Calculated properties

At the DFT (PBEsol) level, AlCr4CuSe8 (No. 216) (uniaxial strain ε = +2% along [110]) shows a maximum atom-resolved spin moment of 2.763 μ_B, an energy relative to the unstrained structure of 2.085 meV per atom and a σ_uniaxial (tensile > 0) of 1.801 GPa.
According to optB88-vdW, C22H25Br2NO2S2Si (No. 2) has an orientationally averaged effective hole mass (harmonic average) of 3.587 m_e.
At the PET-OMat-S+D3(BJ) (machine-learned potential) level, sodium hexafluorostannate (No. 162) shows a cell volume per atom of 13.9 A^3/atom.
According to HSEsol, Ag2Pd3 (No. 123) has a cell volume per atom of 15.3 A^3/atom.
At the DFT (r2SCAN) level, ZnMgSc6O2 (No. 225) ((110) in-plane biaxial strain of +1.6%) shows a density of states N(E) averaged over approximately EF ± 0.2 eV of 0.499 states/eV per atom, an energy relative to the unstrained structure of 6.094 meV per atom and a mean in-plane stress (negative in compression) of 3.422 GPa.
At the DFT (r2SCAN) level, SnZnBa2 (No. 44) shows a calculated Eg of 0.00 eV.
At the r²SCAN+D3(BJ) level, ReVSe3Te (No. 6) ((001) in-plane biaxial strain of -1%) shows a longest Se–neighbour distance in the first coordination sphere of 2.610 angstrom and a (001) out-of-plane strain of 1.339 %.
According to SevenNet-0 (machine-learned potential), Bi4Sc5S (No. 139) has a formation energy of -0.91 eV per atom.
According to vdW-DF-cx, InGaSSe (P63mc) has an orientationally averaged effective hole mass (harmonic average) of 0.285 m_e.
According to evGW@r²SCAN, In2BAl2P5 (No. 119) has a calculated Eg of 1.62 eV.
According to HISS, Cu2Pt (No. 12) (at 16 GPa) has a calculated Eg of 0.00 eV.
According to DFT (r2SCAN), Sb5Ga3N4As4 (No. 160) (fixed In5Ga3N4As4 cell) has a calculated Eg of 0.00 eV.